DFT-LDA run on Cu finished: density of states within about 0.2 eV of the Fermi level = 0.277 states/eV per atom, mean Fermi velocity = 11.57 10⁵ m/s, shear modulus (Hill average) = 70.85 GPa, Young's modulus (Hill average) = 190.1 GPa, elastic constant C11 = 248.5 GPa, elastic constant C12 = 175.4 GPa; vs experiment: shear modulus = 44 GPa (approximate value), Young's modulus = 117 GPa (bulk material), C11 = 170 GPa (fcc), C12 = 122.5 GPa (fcc, single crystal, 298 K)
revTPSS run on hexagonal intermetallic SrGa₂ [P6/mmm, #191] finished: density of states within about 0.2 eV of the Fermi level = 0.444 states/eV per atom, mean Fermi velocity = 5.464 10⁵ m/s
GGA-PBEsol run on monoclinic GeSi₃Ti₄ [P2/m, #10], +2.4% equibiaxial strain in (001), other strain components zero finished: density of states within about 0.2 eV of the Fermi level = 0.554 states/eV per atom, energy relative to the unstrained cell = 12.91 meV/atom, mean in-plane stress, positive in tension = 6.354 GPa
r2SCAN meta-GGA run on trigonal CInSnV [P3m1, #156], at 2 GPa finished: density of states within about 0.2 eV of the Fermi level = 0.526 states/eV per atom, mean Fermi velocity = 4.023 10⁵ m/s, spin polarisation near the Fermi level = 28.58 %, largest spin moment on one atom = 1.640 μB